formula	symmetry	case	functional	r2SCAN lattice thermal conductivity for 50 nm grains normalized to the bulk value at 300 K [%]
As2 Sr1 Zn2	P-3m1, trigonal	temperature: 300, grain: 50	r²SCAN	55
half-Heusler LiMgSb	-	temperature: 300, grain: 50	r²SCAN	35
Bi1 Rh1 Te1	P2_13, cubic	temperature: 300, grain: 50	r²SCAN	37